{"formula": "Na₂MgCd", "sg": "P6₃/mmc", "case": "under uniaxial strain of +1.5% in the [1-100] direction", "xc": "DFT (LDA)", "lattice constant a [Å]": 5.044, "lattice constant c [Å]": 9.510, "density [g/cm³]": 2.931, "mean distance to the nearest neighbour [Å]": 3.011, "shortest distance from Cd to its first shell of neighbours [Å]": 2.886, "longest distance from Cd to its first shell of neighbours [Å]": 3.369}
{"formula": "Sn₆SiO₈", "sg": "P6₃mc", "case": "under uniaxial strain of -1% in the [0001] direction", "xc": "HSE06@PBE", "theoretical smallest direct gap [eV]": 2.588}